Computed values

When the initial uptake of bis(2,4-dimethylpentadienyl)ruthenium with no inhibitor on NH₂/NH-terminated a-Si₃N₄ (4.3 and 4.3 nm⁻², respectively) versus OH-terminated a-SiO₂ (4.1 nm⁻²) (precursor partial pressure 10 Pa) is calculated with transition-state theory on rev-vdW-DF2//r2SCAN+rVV10 (no better than guessing on published processes) (remark: this method missed its lab check on sticking probabilities; first steps on ideal surfaces, not a film's selectivity; one patch of a glass that a learned potential made; the slab has a lower form; this approach missed its lab check on selectivity; uptake on Si3N4 may be too high; uptake on SiO2 is rough), the log10 of the uptake rate ratio of Si₃N₄ to SiO₂ at 150 °C is -1.0 and the log10 of the uptake rate ratio of Si₃N₄ to SiO₂ at 250 °C is -1.4.